According to GGA-PBEsol, MnNi3Al2 (space group P4/mmm) (-0.75% uniaxial strain along [100]) has a density of states within about 0.2 eV of the Fermi level of 0.541 states/eV per atom, a spin polarisation near the Fermi level of -20.67 %, a largest spin moment on one atom of 3.416 μB, an energy relative to the unstrained cell of 0.134 meV/atom and a uniaxial stress, positive in tension of -0.570 GPa.

At the GGA-PBE level, Ag (space group Im-3m) shows a density of states within about 0.2 eV of the Fermi level of 0.288 states/eV per atom and a mean Fermi velocity of 13.72 10⁵ m/s.